Task: estimate the r²SCAN result for CrMo2Co5 intermetallic (space group Cmmm) (remark: doubtful).
Answer: calculated Eg 0.0 eV

Task: estimate the OFR2 result for MgHf3Pt2 (space group Pmc21).
Answer: calculated Eg 0.0 eV

Q: What does r2SCAN+SOC give for a (100)-oriented surface of LaRhSiN (space group P4/nmm) (4.0 Å thick layer)?
A: The calculated Eg is 0.0 eV.

Q: What does HSE06 give for the (11-20) surface of CaAg2Se2 (space group P-3m1) (4.3 Å film)?
A: The calculated Eg is 2.1 eV.